Computed values

Cd2InBi5 in Cm; r²SCAN+rVV10; volumetric mass density: 9.72 g/cc; decomposition energy ΔE_d (compound minus competing phases): 105 meV atom⁻¹; E_coh: 2.16 eV atom⁻¹; electronic DOS g(E_F): 0.40 per eV per atom